DFT results

wurtzite GaN in P63mc, vacancy of Ga next to interstitial H, charge +1, spin 3/2, about Cs symmetry, nucleus: Ga with 4 N at 1.93 to 1.94 Å, 1.94 Å from the atom with the most spin, mean of 2 alike, the lower in isotropic coupling's size of 2 such by DD-PBE0 on HSE06 geometries (remark: a state with opposed spins is lower; the ground state is unsure; the isotropic part lacks core polarization) → ⁶⁹Ga isotropic hyperfine coupling -34.1 MHz, dipolar hyperfine coupling T(⁶⁹Ga) (A∥ = A_iso + 2T) -0.41 MHz